Computed values

According to DD-PBE0 on HSE06 geometries, substitutional Zn on the Ga site (ZnGa) in wurtzite GaN (space group P6_3mc, #186) (charge 0, spin 1/2, about Cs symmetry, nucleus: Ga with 4 N at 1.93 to 1.95 Å, 1.94 Å from the atom with the most spin, mean of 2 alike) (remark: the isotropic part lacks core polarization) has a ⁶⁹Ga isotropic hyperfine coupling of -78.7 MHz and a dipolar hyperfine coupling T(⁶⁹Ga) (A∥ = A_iso + 2T) of 1.98 MHz.